We ran r²SCAN on Mg4CdS5 [I-4m2] and found that its magnetization M is 0.00 μB/atom.

We ran r²SCAN on Cs2Zr9Ru12Al5Sb2 [P-4m2] and found that its formation energy per atom is -0.69 eV atom⁻¹.

We ran r²SCAN on monoclinic trititanium pentaoxide [C2/m, No. 12] and found that its G-modulus is 95 GPa and its elastic modulus (E) is 245 GPa.

When cubic AlTlNaKF$_6$ [F$\bar{4}$3m, No. 216] is calculated with G₀W₀@r²SCAN, the calculated E$_g$ (G0W0) is 8.95 eV.

When cubic Be$_4$Ir$_3$Co [Im$\bar{3}$m, No. 229] is calculated with r²SCAN, the calculated density is 13.34 g/cm³, the E$_{compound}$ − E$_{competing}$ phases is 31 meV/atom, the cohesive energy per atom is 5.65 eV atom⁻¹ and the density of states at the Fermi level is 0.68 per eV per atom.

When tetragonal AgIr$_2$P$_2$Cl [I4/mmm, No. 139] is calculated with r²SCAN, the magnetization M is 0.00 μB/atom.

We ran HSE06 on ZnThN2 [P3m1] and found that its mean atomic volume is 15.5 Å3/atom.

When ScCo [Pm-3m] is calculated with r²SCAN, the calculated density is 5.58 g/cm³, the cohesive energy per atom is 4.67 eV atom⁻¹ and the density of states at the Fermi level is 0.285 per eV per atom.